When [WO(C6H6O7)(OH)(H2O)] in aqueous solution (distorted octahedral, doublet, ligand bound by 1 alcohol OH and 2 carboxyl O, protonated at carboxyl O and coordinated alcohol O; ligand, in any protonation state: citrate) is calculated with ωB97M-V/SMD//B3LYP-D4 with no outer waters, the HOMO energy level (E_HOMO) is -8.334 eV, the energy of the lowest unoccupied molecular orbital (which may be diffuse) is 0.009 eV, the gas-to-solution transfer energy (continuum solvent model) is -200.1 kJ mol⁻¹ and the total dipole moment is 16.90 D.
When aqueous [Ni(CH2N5)2(OH)(H2O)3]⁻ (octahedral, triplet, ligand bound by 2 ring N; ligand, in any protonation state: 5-aminotetrazolate) is calculated with ωB97M-V/SMD//B3LYP-D4 with no outer waters (remark: a species may have a lower form), the HOMO energy level (E_HOMO) is -8.470 eV, the energy of the lowest unoccupied molecular orbital (which may be diffuse) is 0.801 eV, the gas-to-solution transfer energy (continuum solvent model) is -276.2 kJ mol⁻¹ and the dipole moment (origin at the center of mass) is 5.93 D.
We ran ωB97M-V/SMD//B3LYP-D4 with no outer waters on [Mn(SO4)(H2O)5]⁺ in aqueous solution (octahedral, quintet, ligand bound by 1 sulfuryl O; ligand, in any protonation state: sulfate) and found that its HOMO energy level (E_HOMO) is -10.519 eV, its energy of the lowest unoccupied molecular orbital (which may be diffuse) is -2.171 eV, its gas-to-solution transfer energy (continuum solvent model) is -541.5 kJ mol⁻¹ and its dipole moment (origin at the center of mass) is 29.22 D.
We ran ωB97M-V/SMD//B3LYP-D4 with no outer waters on aqueous-phase [Bi(C2O4)2(H2O)3]− (distorted pentagonal bipyramidal, singlet, ligand bound by 4 carboxyl O; ligand, in any protonation state: oxalate) and found that its HOMO energy level (E_HOMO) is -9.812 eV, its energy of the lowest unoccupied molecular orbital (which may be diffuse) is 0.659 eV, its gas-to-solution transfer energy (continuum solvent model) is -461.3 kJ mol⁻¹ and its dipole moment (origin at the center of mass) is 29.76 D.
We ran ωB97M-V/SMD//B3LYP-D4 with no outer waters on [Zr(C6H6NO6)(OH)(H2O)3] in aqueous solution (dodecahedral, singlet, ligand bound by 1 amine N and 3 carboxyl O; ligand, in any protonation state: nitrilotriacetate) and found that its HOMO energy level (E_HOMO) is -10.171 eV, its energy of the lowest unoccupied molecular orbital (which may be diffuse) is 0.610 eV, its gas-to-solution transfer energy (continuum solvent model) is -260.2 kJ mol⁻¹ and its total dipole moment is 13.49 D.
We ran ωB97M-V/SMD//B3LYP-D4 with no outer waters on aqueous [Sc(C6H4O2)(H2O)4]⁺ (octahedral, singlet, ligand bound by 2 phenolic O; ligand, in any protonation state: catecholate) and found that its HOMO energy level (E_HOMO) is -7.642 eV, its energy of the lowest unoccupied molecular orbital (which may be diffuse) is 0.441 eV, its gas-to-solution transfer energy (continuum solvent model) is -408.2 kJ mol⁻¹ and its dipole moment (origin at the center of mass) is 21.64 D.
When [Pb(C2H7O7P2)(H2O)4]⁺ in aqueous solution (distorted pentagonal pyramidal, singlet, ligand bound by 2 phosphoryl O, protonated at alcohol O and phosphoryl O ×3; ligand, in any protonation state: 1-hydroxyethane-1,1-diphosphonate) is calculated with ωB97M-V/SMD//B3LYP-D4 with no outer waters, the HOMO energy level (E_HOMO) is -10.331 eV, the energy of the lowest unoccupied molecular orbital (which may be diffuse) is 0.576 eV, the gas-to-solution transfer energy (continuum solvent model) is -356.9 kJ mol⁻¹ and the dipole moment (origin at the center of mass) is 11.84 D.
When aqueous-phase [Cd(C4H4O6)(OH)(H2O)2]− (distorted octahedral, singlet, ligand bound by 2 alcohol OH and 1 carboxyl O, protonated at coordinated alcohol O ×2; ligand, in any protonation state: L-tartrate) is calculated with ωB97M-V/SMD//B3LYP-D4 with no outer waters, the HOMO energy level (E_HOMO) is -9.770 eV, the energy of the lowest unoccupied molecular orbital (which may be diffuse) is 0.550 eV, the gas-to-solution transfer energy (continuum solvent model) is -385.0 kJ mol⁻¹ and the dipole moment (origin at the center of mass) is 15.35 D.